[MS1] Ru2Co3Rh (space group Pmm2): electronic density of states near the Fermi level (within about 0.2 eV) = 0.835 states/eV per atom, spin polarization near EF = -14.38 %, largest single-site spin moment (m_max) = 1.941 μ_B
[B3PW91] triclinic C18H18Cl2N2O2 (space group P-1, no. 2), -3% biaxial strain in the (010) plane, other dimensions held: computed E_gap = 4.09 eV
[HSE06] rhombohedral Y3Ni3Mg2N2 (space group R-3m, no. 166) (remark: doubtful: it includes the strain energy of another functional's geometry): heat of formation = -0.41 eV per atom
[PBEsol] orthorhombic ordered Rb0.8Na0.2I (space group Immm, no. 71): heat of formation = -1.58 eV per atom